| formula | space group | method | remark | result |
|---|---|---|---|---|
| Fd-3m C(110) on P42/mnm FeGa3(101) | - | r2SCAN+rVV10 | - | minimum interfacial distance 1.96 angstrom |
| calcite CaCO3 | R-3c | an optimally tuned hybrid | - | calculated energy gap 9.3 eV |
| hexagonal LaZn5(10-10)/monoclinic Ba2ZnO3(001) Schottky contact | - | r2SCAN+rVV10 with HSE06 band edges | this method failed a lab check: a barrier's change between two metals on one substrate | electron Schottky barrier 0.846 eV; hole Schottky barrier 3.62 eV |
| P63/mmc MnAs(10-10) on Pn-3m SiC2N4(110) | - | r2SCAN+rVV10 | - | minimum interfacial distance 1.98 angstrom; dipole potential step across the interface 0.155 eV |
| cubic HfO2(110)/perovskite SrBiO3(10-1) junction | - | r2SCAN+rVV10 | - | work per unit area to separate the interface into two free surfaces 2.16 J/m^2; minimum interfacial distance 2.04 angstrom; dipole potential step across the interface 0.338 eV |
| hexagonal Re(10-10)/cubic BaS(100) Schottky contact | - | r2SCAN+rVV10 with HSE06 band edges | this method failed a lab check: a barrier's change between two metals on one substrate | electron Schottky barrier 0.432 eV; hole Schottky barrier 2.63 eV |
| I4/m Ti5Te4(110) on I41/amd HfSiO4(110) | - | r2SCAN+rVV10 with HSE06 band edges | this method failed a lab check: a barrier's change between two metals on one substrate | electron Schottky barrier 1.87 eV; hole Schottky barrier 5.42 eV |
| Ge/SiGe (50% Ge) heterostructure (substrate: Ge0.9375Sn0.0625(001)) | - | HSE06 + SOC | - | band offset CBM(Si0.5Ge0.5) − CBM(Ge) -0.361 eV; band offset VBM(Ge) − VBM(Si0.5Ge0.5) 0.258 eV; calculated band gap of Ge 0.606 eV; calculated band gap of Si0.5Ge0.5 0.502 eV |
| BeS5Zn4 | No. 119 | r2SCAN meta-GGA | - | volume per atom 18 A^3/atom |
| P43212 Cu2S(101) on Pm-3m BaSnO3(110) | - | r2SCAN+rVV10 with HSE06 band edges | - | band offset VBM(Cu2S) − VBM(BaSnO3) 2.10 eV; band offset CBM(Cu2S) − CBM(BaSnO3) 0.834 eV |
| hexagonal WB2(0001)/trigonal BaMg2Sb2(0001) junction | - | r2SCAN+rVV10 | this method failed a lab check: work of separation | work per unit area to separate the interface into two free surfaces 2.16 J/m^2 |
| 1T-PdTe2(0001)/tetragonal PtS(101) Schottky contact | - | r2SCAN+rVV10 with HSE06 band edges | this method failed a lab check: a barrier's change between two metals on one substrate | electron Schottky barrier 0.827 eV; hole Schottky barrier 0.739 eV |
| perovskite GdGaO3(100) on monoclinic ScTaO4(110) | - | r2SCAN+rVV10 with HSE06 band edges | 4f levels left out | band offset VBM(GdGaO3) − VBM(ScTaO4) -0.214 eV; band offset CBM(GdGaO3) − CBM(ScTaO4) -0.183 eV |
| Cmcm CaAg(010) on Fm-3m Cu(111) | - | r2SCAN+rVV10 | - | work per unit area to separate the interface into two free surfaces 2.00 J/m^2; minimum interfacial distance 2.62 angstrom; work function difference (CaAg minus Cu) -2.04 eV |
| P63/mmc Ti(0001) on Im-3m V(110) | - | r2SCAN+rVV10 | - | work per unit area to separate the interface into two free surfaces 4.79 J/m^2; minimum interfacial distance 2.45 angstrom; work function difference (Ti minus V) -0.308 eV |
| trigonal SrSb2O6(10-12)/cubic Si(100) junction | - | r2SCAN+rVV10 | - | work per unit area to separate the interface into two free surfaces 2.34 J/m^2; minimum interfacial distance 1.64 angstrom; dipole potential step across the interface -0.211 eV |